Simulation summary

Mg at the Σ13 (431)[-111] symmetric tilt grain boundary in fcc Cu, substituting for Cu, 3.07 solute atoms per nm²; r2SCAN meta-GGA; shortest Mg-Cu distance 2.60 Å; Bader charge of the Mg solute 1.59 e; expansion normal to the boundary, relative to the clean one 0.13 Å